| compound | space group | method | result |
|---|---|---|---|
| KHCO2 | Cmcm | r²SCAN | calculated band gap 4.79 eV |
| Ba2HfO4 | I4/mmm | r²SCAN | mass density 7.34 g/cm3; E_hull (compound itself excluded from the hull) -10 meV per atom; cohesion energy 6.54 eV atom⁻¹ |